Simulation summary

## dysprosium oxysulfide (P$\bar{3}$m1)
r2SCAN meta-GGA results
remark: 4f moments left out
total magnetic moment per atom: 0.00 Bohr magnetons per atom

## CoLaSi$_{3}$ (C2/m), (001) surface plane, no spin
r2SCAN meta-GGA results
surface formation energy: 1.05 J/m^2

## Ti$_{2}$NiO$_{5}$ (Cmcm)
HSE06 hybrid DFT results
theoretical E$_{g}$ (direct): 3.40 eV
ρ$_{calc}$: 4.34 g cm⁻³
signed distance to the hull of all other phases (positive above): 25 meV/atom

## Ba$_{2}$SiTe$_{4}$ (P2$_{1}$/m)
r2SCAN+rVV10 results
total magnetic moment per atom: 0.00 Bohr magnetons per atom

## BaHfTe2 (P63/mmc), (10-10) surface
r2SCAN+rVV10 results
surface formation energy: 0.53 J/m^2

## In$_{2}$HgTe$_{2}$ (P2$_{1}$/m), (001) surface plane
r2SCAN+rVV10 results
surface formation energy: 0.37 J/m^2

## Nb4SiS4 (I4/mcm), (110) surface
DFT (PBEsol) results
work function Φ: 5.43 eV

## Ca3Pb3Bi6Te16 (R-3m)
r2SCAN+rVV10 results
shear modulus of elasticity: 13 GPa
elastic modulus: 36 GPa

## In$_{2}$Zn$_{15}$O$_{18}$ (Amm2)
r2SCAN meta-GGA results
shear modulus of elasticity: 40 GPa
elastic modulus: 111 GPa

## Pt$_{4}$Fe$_{3}$Mo (P4/mmm)
r2SCAN meta-GGA results
ρ$_{calc}$: 15.24 g cm⁻³
signed distance to the hull of all other phases (positive above): 52 meV/atom
cohesive energy (E$_{coh}$): 5.58 eV/atom
D(E$_{F}$): 0.48 per eV per atom

## InNaGe$_{2}$ (C222$_{1}$), neutral vacancy on the In sublattice (V$_\text{In}$)
r2SCAN+rVV10 results
net moment change per monovacancy (ΔM$_{vac}$): 1.29 μB

## Al$_{3}$AsS$_{3}$ (Pmm2)
r2SCAN+rVV10 results
shear modulus of elasticity: 28 GPa
elastic modulus: 69 GPa

## NbGaPb$_{2}$O$_{6}$ (R3)
HSE06 hybrid DFT results
theoretical VBM–CBM gap: 3.73 eV

## Sn$_{3}$Fe$_{4}$Hf$_{4}$Sb (P$\bar{4}$3m)
r2SCAN meta-GGA results
maximum magnetic moment on an individual atom: 1.96 μB
magnetic polarization J: 0.34 T
spin polarization ratio at the Fermi energy (absolute value): 68 %
energy of the lowest non-ferromagnetic order relative to the ferromagnetic state: 26.8 meV per magnetic atom

## SnAlPtPdNiHf$_{3}$Sb (Cm), neutral vacancy on the Ni sublattice (V$_\text{Ni}$)
r2SCAN meta-GGA results
net moment change per monovacancy (ΔM$_{vac}$): 0.00 μB

## Ga$_{2}$Ni$_{12}$CoSb (I4/mmm)
r2SCAN meta-GGA results
total magnetic moment per atom: 0.42 Bohr magnetons per atom

## CdP$_{2}$H (P2/c)
r2SCAN meta-GGA results
shear modulus of elasticity: 15 GPa
elastic modulus: 40 GPa

## ZnPd$_{3}$ (Pm$\bar{3}$m)
r2SCAN meta-GGA results
E$_{form}$: -0.32 eV/atom

## Ti$_{2}$MnO$_{6}$ (Pbcn)
r2SCAN meta-GGA results
E$_{form}$: -2.86 eV/atom

## Ca2CuO3 (Immm), (110) surface
r2SCAN meta-GGA results
surface formation energy: 1.03 J/m^2

## Hg$_{2}$Be$_{3}$Si$_{5}$As$_{10}$ (I$\bar{4}$)
r2SCAN+rVV10 results
cell volume per atom: 20.7 Å³/atom

## AgCdInSe3 (Cm), neutral Ag vacancy, Ag-rich
r2SCAN+rVV10 results
defect formation energy: 0.52 eV

## Nb$_{3}$RbO$_{8}$ (P2$_{1}$/m)
HSE06 hybrid DFT results
theoretical VBM–CBM gap: 3.96 eV

## CdSc2Te4 (Fd-3m)
r2SCAN+rVV10 results
total magnetic moment per atom: 0.00 Bohr magnetons per atom